Simulation summary

InSc2S4 [C2/m]
functional: r²SCAN
formation energy: -1.74 eV per atom

CdRbCsSiSe4 [Pca2_1]
functional: r²SCAN+rVV10
formation energy: -1.03 eV per atom

GaIn2O4 [Fd-3m]
functional: r²SCAN+rVV10
formation energy: -1.70 eV per atom

Ni6BaKCs4O12 [P-1]
functional: r²SCAN+U
formation energy: -1.35 eV per atom

AlBiBa2Te5 [Pnma]
functional: r²SCAN
formation energy: -1.20 eV per atom

SnCd2Te3 [R3m]
functional: r²SCAN
formation energy: -0.44 eV per atom

distrontium iridium tetroxide [I4_1/acd]
functional: r²SCAN
formation energy: -2.19 eV per atom

(SF3)(BF4) [I23]
functional: r²SCAN+rVV10
formation energy: -2.35 eV per atom
experiment: (SF3)(BF4) (phase not stated): formation enthalpy = -2025 kJ/mol, or -2.332 eV/atom (298 K)

ScAsS [P21/m]
functional: r²SCAN
formation energy: -1.46 eV per atom

CsZnScS3 [R3m]
functional: r²SCAN+rVV10
formation energy: -1.64 eV per atom

AlIr4HfSc2 [R-3m]
functional: GGA-PBEsol
formation energy: -0.94 eV per atom

Bi5Tl7 [Cm]
functional: r²SCAN+rVV10
formation energy: 0.02 eV per atom

Au3NbTe4 [P-43m]
functional: r²SCAN+rVV10
formation energy: -0.24 eV per atom

Cr4C3N [Pmm2]
functional: r²SCAN
formation energy: -0.10 eV per atom

TiZr2Lu5N8 [C2/m]
functional: GGA-PBEsol
formation energy: -1.92 eV per atom

NaNO [P21/c]
functional: r²SCAN+rVV10
formation energy: -0.87 eV per atom

Zn5CdSe3S3 [Pmm2]
functional: HSE
formation energy: -0.88 eV per atom

Al2Zn3Sr [P6/mmm]
functional: r²SCAN
formation energy: -0.19 eV per atom

Sn2AuLi2 [I4_1/amd]
functional: r²SCAN
formation energy: -0.29 eV per atom

PbCaSe2 [P4/mmm]
functional: r²SCAN+rVV10
formation energy: -1.49 eV per atom

Sc3Hf2WOs6 [P-3m1]
functional: r²SCAN
formation energy: -0.54 eV per atom

Ta3TiSr4O12 [P4/mmm]
functional: r²SCAN
formation energy: -3.24 eV per atom

NiCo2Zr2YSb3 [P3m1]
functional: r²SCAN
formation energy: -0.82 eV per atom

CsYMgS3 [Cmcm]
functional: r²SCAN+rVV10
formation energy: -1.99 eV per atom